Computed values

We ran PBEsol on the (110) surface of PdPt5 [P4/mmm] (t_film = 7.8 Å) and found that its calculated energy band gap is 0.00 eV. When Mo2VTiN4 [P3m1] is calculated with r²SCAN+SOC, the calculated energy band gap is 0.00 eV.